First-principles data

[ωB97M-V//ωB97X-D3(BJ)] gaseous P(O)H2, name: dihydridooxophosphorus: O(2p) character of the attached electron's orbital at the anion's equilibrium geometry = 46 %, P(3p) character of the attached electron's orbital at the anion's equilibrium geometry = 28 %, P(3s) character of the attached electron's orbital at the anion's equilibrium geometry = 11 %, H(1s) character of the attached electron's orbital at the anion's equilibrium geometry = 10 %, residual weight of the relaxed anion's extra-electron orbital after projecting out the occupied free-atom shells = 5 %, r_rms of the extra electron's orbital in the relaxed anion = 1.7 Å
[ωB97M-V//ωB97X-D3(BJ)] gaseous IrO2(OH), name: hydroxodioxoiridium: O(2p) character of the attached electron's orbital at the anion's equilibrium geometry = 53 %, Ir(5d) character of the attached electron's orbital at the anion's equilibrium geometry = 46 %, r_rms of the extra electron's orbital in the relaxed anion = 1.4 Å
[ωB97M-V//ωB97X-D3(BJ)] gaseous AsO(OH)2, name: dihydroxooxoarsenic: O(2p) character of the attached electron's orbital at the anion's equilibrium geometry = 73 %, As(4p) character of the attached electron's orbital at the anion's equilibrium geometry = 11 %, As(4s) character of the attached electron's orbital at the anion's equilibrium geometry = 9 %, r_rms of the extra electron's orbital in the relaxed anion = 1.7 Å
[ωB97M-V//ωB97X-D3(BJ)] gaseous O2CH, name: the neutral radical of the formato ligand: O(2p) character of the attached electron's orbital at the anion's equilibrium geometry = 84 %, H(1s) character of the attached electron's orbital at the anion's equilibrium geometry = 13 %, r_rms of the extra electron's orbital in the relaxed anion = 1.3 Å